{"formula": "ScCu₄Al intermetallic", "sg": "No. 216", "xc": "PET-MAD-S 1.6 (machine-learned potential)", "lowest optical phonon at the zone centre (negative if imaginary) [cm⁻¹]": 101.0}
{"formula": "B20 PtAl", "sg": "P213", "case": "-1.6% biaxial strain in the (111) plane", "xc": "DFT-HSE06", "lowest optical phonon at the zone centre (negative if imaginary) [cm⁻¹]": 100.7}
{"formula": "Cd1 Hg1 Mg1 S4 Zn1", "sg": "No. 6", "xc": "DFT-PBEsol", "lowest optical phonon at the zone centre (negative if imaginary) [cm⁻¹]": 33.70}
{"formula": "Br2 Cs2 K2 O1", "sg": "No. 139", "xc": "DFT-PBEsol", "lowest optical phonon at the zone centre (negative if imaginary) [cm⁻¹]": 34.55, "mean electronic relative permittivity": 2.959, "long-wavelength refractive index (mean over directions)": 1.720}
{"formula": "CrSnO2", "sg": "P63/mmc", "case": "+1.5% biaxial strain in the (11-20) plane, other dimensions held", "xc": "PET-OMat-S (machine-learned potential)", "lowest optical phonon at the zone centre (negative if imaginary) [cm⁻¹]": 40.04}
{"formula": "B1 S3 Y1", "sg": "No. 12", "case": "biaxial ε∥ = +0.75%, (001) plane", "xc": "PET-OMAD-S (machine-learned potential)", "lowest optical phonon at the zone centre (negative if imaginary) [cm⁻¹]": 106.0}
{"formula": "Cr₂Ni intermetallic", "sg": "No. 69", "xc": "DFT-r2SCAN", "lowest optical phonon at the zone centre (negative if imaginary) [cm⁻¹]": 93.89}
{"formula": "manganese palladium phosphide MnPd₅P", "sg": "No. 123", "xc": "PET-OMat-S (machine-learned potential)", "lowest optical phonon at the zone centre (negative if imaginary) [cm⁻¹]": 82.29}
{"formula": "VFeCoIn", "sg": "F-43m", "xc": "DFT-r2SCAN", "remark": "not the ground state; doubtful", "lowest optical phonon at the zone centre (negative if imaginary) [cm⁻¹]": 163.6}
{"formula": "In2Al2N3Sb", "sg": "Pmm2", "xc": "DFT-r2SCAN", "lowest optical phonon at the zone centre (negative if imaginary) [cm⁻¹]": 43.69}
{"formula": "MgPbSeS", "sg": "P1", "xc": "HISS", "lowest optical phonon at the zone centre (negative if imaginary) [cm⁻¹]": 13.16}
{"formula": "infinite-layer CaCuO₂", "xc": "DFT (LDA)", "lowest optical phonon at the zone centre (negative if imaginary) [cm⁻¹]": 152.8}
{"formula": "Be4 O3 S1", "sg": "No. 38", "case": "biaxial ε∥ = +1%, (001) plane", "xc": "DFT-r2SCAN", "lowest optical phonon at the zone centre (negative if imaginary) [cm⁻¹]": 144.3, "mean electronic relative permittivity": 3.633, "long-wavelength refractive index (mean over directions)": 1.906}
{"formula": "As1 S3 Sc1", "sg": "No. 161", "xc": "DFT-PBEsol", "lowest optical phonon at the zone centre (negative if imaginary) [cm⁻¹]": 66.22, "mean electronic relative permittivity": 9.324, "long-wavelength refractive index (mean over directions)": 3.054}
{"formula": "Sc3GaAlN5", "sg": "I4mm", "case": "on the lattice of Sc3InAlN5", "xc": "PET-MAD-S 1.6 (machine-learned potential)", "lowest optical phonon at the zone centre (negative if imaginary) [cm⁻¹]": -157.5}
{"formula": "VSn2S3Se3", "sg": "R3", "case": "+2.4% biaxial strain in the (0001) plane", "xc": "rVV10", "lowest optical phonon at the zone centre (negative if imaginary) [cm⁻¹]": 51.39}